First-principles data

wurtzite beryllium monosulfide [P6_3mc], temperature: 300, grain: 20
functional: Boltzmann equation in the hybrid HSE06
direction-averaged lattice thermal conductivity κ_lat at room temperature from the HSE06 phonon BTE: 133.82 W/m·K
smallest principal value of the HSE06 BTE lattice thermal conductivity tensor at room temperature: 128.73 W/m·K
anisotropy factor κ_lat(max)/κ_lat(min) at room temperature from the BTE with the HSE06 hybrid functional: 1.06
phonon ⟨Γ/ω⟩ at room temperature (HSE06, BTE): 0.32 %
ratio of coherences' conductivity κC to total lattice thermal conductivity at room temperature (Boltzmann equation, HSE06): 0.03 %
directionally averaged HSE06 κL at room temperature with 20 nm grains: 19.2 W/m·K

K4Tl4Al6Si6O24ClF [P23], temperature: 300
functional: Boltzmann equation in the hybrid HSE06
direction-averaged lattice thermal conductivity κ_lat at room temperature from the HSE06 phonon BTE: 1.23 W/m·K
smallest principal value of the HSE06 BTE lattice thermal conductivity tensor at room temperature: 1.23 W/m·K
anisotropy factor κ_lat(max)/κ_lat(min) at room temperature from the BTE with the HSE06 hybrid functional: 1.00
mean relative phonon linewidth at room temperature (HSE06): 3.8 %
fraction of the lattice thermal conductivity due to wave-like tunneling at room temperature with the HSE06 hybrid functional: 50 %